DFT results

1. hydroxylated wurtzite ZnO(0001), with 5.6 bridging OH per nm², surface Zn atom (bonded to 3 O, and to O of the adsorbate; 1.4 Å below the adsorbate-free surface's top heavy atom) beside the adsorbed product of the step O-GaEt2* + H2O → O-GaEt(OH)* + C2H6 (earlier: GaEt3 binds at O-H and loses Et as C2H6), coverage 0.92 per nm²: PBEsol ΔSCF on r2SCAN+rVV10 geometries (remark: its lab check passed, but had no case like this; the slab has an unscreened polarization field; the slab's own field lowers the top's lines by roughly 0.2 eV against the substrate's; its calibration, in a metal, may not carry over; the product may have lower forms) Zn 2p3/2 XPS binding energy referred to the vacuum level of the surface before adsorption and calibrated to a single measured peak 1023.99 eV
2. clean amorphous InGaZnO4 surface, surface Zn atom (bonded to 3 O, and to N of the adsorbate; 1.6 Å below the adsorbate-free surface's top heavy atom) beside intact adsorbed In(NMe2)3, surface coverage 0.86 nm⁻²: r2SCAN ΔSCF on r2SCAN+rVV10 geometries (remark: its lab check passed, but had no case like this; one small patch, and a learned potential made the glass; its calibration, in a metal, may not carry over) Zn 2p3/2 XPS binding energy referred to the vacuum level of the surface before adsorption and calibrated to a single measured peak 1027.41 eV